DFT results

[GGA-PBEsol] titanium orthosilicate (space group P2), ε_[010] = -0.8%, uniaxial: strain energy E_s = 0.264 meV per atom, uniaxial tensile stress (negative in compression) = -0.283 GPa